First-principles data

Within r²SCAN on HSE06 geometries, a substitutional palladium impurity at the aluminum site (Pd$_{\mathrm{Al}}$) in sapphire (Al$_2$O$_3$) (charge 0, spin 1/2, about C1 symmetry, nucleus: O with 3 Al at 1.87 to 2.02 Å and 1 Pd at 2.01 Å, 2.01 Å from the atom with the most spin, mean of 3 alike) (remark: in a test radical the isotropic part was over 25% off the all-electron value) is found to have an isotropic ¹⁷O hyperfine coupling a of -18.5 MHz and an axial ¹⁷O hyperfine coupling b (A∥ = a + 2b) of -4.30 MHz.
A substitutional silicon impurity at the zirconium site neighboring a native oxygen interstitial (Si$_{\mathrm{Zr}}$–O$_{\mathrm{i}}$) in monoclinic ZrO$_2$ (charge -1, spin 1/2, about C1 symmetry, nucleus: O with 1 O at 1.99 Å and 3 Zr at 2.16 to 2.17 Å, 1.99 Å from the atom with the most spin) was studied in DD-PBE0 on HSE06 geometries (remark: this charge is never the stable one), where its isotropic ¹⁷O hyperfine coupling a equals -60.8 MHz, its axial ¹⁷O hyperfine coupling b (A∥ = a + 2b) equals -76.0 MHz, its quadrupole coupling eQVzz/h of ¹⁷O equals -6.03 MHz and its net spin on the atom (in its Voronoi cell) equals 0.462 electrons.
Within DD-PBE0 on HSE06 geometries, a substitutional lithium impurity at the gallium site neighboring a substitutional nitrogen impurity at the oxygen site (Li$_{\mathrm{Ga}}$–N$_{\mathrm{O}}$) in monoclinic Ga$_2$O$_3$ (charge +1, spin 1, on the Ga site with 4 O at a mean 1.84 Å and the O site with 3 Ga at a mean 1.91 Å, about C1 symmetry, nucleus: O with 3 Ga at 1.80 to 1.95 Å, 2.67 Å from the atom with the most spin) is found to have an isotropic ¹⁷O hyperfine coupling a of -1.13 MHz, an axial ¹⁷O hyperfine coupling b (A∥ = a + 2b) of -2.54 MHz, a quadrupole coupling eQVzz/h of ¹⁷O of 5.22 MHz and a net spin on the atom (in its Voronoi cell) of 0.026 electrons.
A substitutional hafnium impurity at the silicon site neighboring a native oxygen interstitial (Hf$_{\mathrm{Si}}$–O$_{\mathrm{i}}$) in quartz (SiO$_2$) (space group P3$_2$21, #154) (charge +2, spin 1, about C1 symmetry, nucleus: O with 1 Si at 1.62 Å and 1 Hf at 1.93 Å, 2.57 Å from the atom with the most spin) was studied in r²SCAN on HSE06 geometries (remark: in a test radical the isotropic part was over 25% off the all-electron value), where its isotropic ¹⁷O hyperfine coupling a equals -6.91 MHz and its axial ¹⁷O hyperfine coupling b (A∥ = a + 2b) equals -3.86 MHz.
Within PBEsol on HSE06 geometries, a substitutional iron impurity at the germanium site (Fe$_{\mathrm{Ge}}$) in tetragonal GeO$_2$ (charge 0, spin 1, about D2h symmetry, nucleus: O with 3 Ge at 1.87 to 1.91 Å, 3.35 Å from the atom with the most spin, mean of 4 alike) is found to have an isotropic ¹⁷O hyperfine coupling a of 0.06 MHz, an axial ¹⁷O hyperfine coupling b (A∥ = a + 2b) of -0.30 MHz, a quadrupole coupling eQVzz/h of ¹⁷O of 7.86 MHz and a net spin on the atom (in its Voronoi cell) of 0.001 electrons.
N on O's site next to N on O's site in MgO (space group Fm-3m) (charge +1, spin 1/2, about D2h symmetry, nucleus: O with 6 Mg at 2.06 to 2.15 Å, 3.35 Å from the atom with the most spin, mean of 8 alike) was studied in r²SCAN on HSE06 geometries (remark: this charge is never the stable one; in a test radical the isotropic part was over 25% off the all-electron value), where its isotropic ¹⁷O hyperfine coupling a equals -0.80 MHz and its axial ¹⁷O hyperfine coupling b (A∥ = a + 2b) equals -0.58 MHz.
Within DD-PBE0 on HSE06 geometries, Tc on Hf's site in monoclinic HfO2 (space group P21/c) (charge -2, spin 1/2, about C1 symmetry, nucleus: O with 3 Hf at 2.08 to 2.12 Å, 2.66 Å from the atom with the most spin) is found to have an isotropic ¹⁷O hyperfine coupling a of -33.2 MHz, an axial ¹⁷O hyperfine coupling b (A∥ = a + 2b) of -5.75 MHz, a quadrupole coupling eQVzz/h of ¹⁷O of 1.50 MHz and a net spin on the atom (in its Voronoi cell) of 0.042 electrons.
A substitutional manganese impurity at the titanium site (Mn$_{\mathrm{Ti}}$) in tetragonal SrTiO$_3$ (space group I4/mcm, #140) (charge 0, spin 3/2, about C1 symmetry, nucleus: O with 1 Mn at 1.94 Å, 1 Ti at 1.94 Å and 3 Sr at 2.67 to 2.78 Å, 1.94 Å from the atom with the most spin) was studied in r²SCAN on HSE06 geometries (remark: some of the distortion may be the host's own; its structure isn't quite that of the measured centre; in a test radical the isotropic part was over 25% off the all-electron value), where its isotropic ¹⁷O hyperfine coupling a equals -0.87 MHz and its axial ¹⁷O hyperfine coupling b (A∥ = a + 2b) equals 1.90 MHz.
Within HSE06 hybrid DFT, a substitutional scandium impurity at the hafnium site neighboring a substitutional yttrium impurity at the hafnium site (Sc$_{\mathrm{Hf}}$–Y$_{\mathrm{Hf}}$) in HfZrO$_4$ (space group Pc, #7) (polar orthorhombic phase, Hf and Zr in alternate (001) planes, charge -1, spin 1/2, about C1 symmetry, nucleus: O with 2 Hf at 2.05 to 2.13 Å and 1 Zr at 2.17 Å, 4.96 Å from the atom with the most spin) (remark: this charge is never the stable one) is found to have an isotropic ¹⁷O hyperfine coupling a of -3.90 MHz, an axial ¹⁷O hyperfine coupling b (A∥ = a + 2b) of -4.28 MHz, a quadrupole coupling eQVzz/h of ¹⁷O of 1.25 MHz, a field-gradient asymmetry η of 0.53, a net spin on the atom (in its Voronoi cell) of 0.024 electrons and a net s spin on the atom (in its PAW sphere) of 0.001 electrons.
Within PBEsol on HSE06 geometries, a substitutional silver impurity at the zinc site neighboring a zinc-site vacancy (Ag$_{\mathrm{Zn}}$–V$_{\mathrm{Zn}}$) in wurtzite ZnO (space group P6$_3$mc, #186) (charge +1, spin 1, about C1 symmetry, nucleus: O with 3 Zn at 1.97 to 1.99 Å and 1 Ag at 2.25 Å, 6.25 Å from the atom with the most spin) (remark: the ground state is unsure) is found to have an isotropic ¹⁷O hyperfine coupling a of -0.10 MHz, an axial ¹⁷O hyperfine coupling b (A∥ = a + 2b) of -0.58 MHz, a quadrupole coupling eQVzz/h of ¹⁷O of -2.87 MHz and a net spin on the atom (in its Voronoi cell) of 0.011 electrons.